At the rev-vdW-DF2 level, Ru(cymene)(chd) adsorbed on Ru(10-11) (chd: 1,3-cyclohexadiene, cymene: p-cymene) shows a shortest adsorbate-to-substrate C–Ru bond distance of 2.20 Å, a shortest adsorbate-to-substrate H–Ru bond distance of 1.99 Å, a maximum Ru-C bond length within the adsorbate of 2.35 Å, a maximum C-C bond length within the adsorbate of 1.54 Å and a C–H bond length in the adsorbate of 1.15 Å.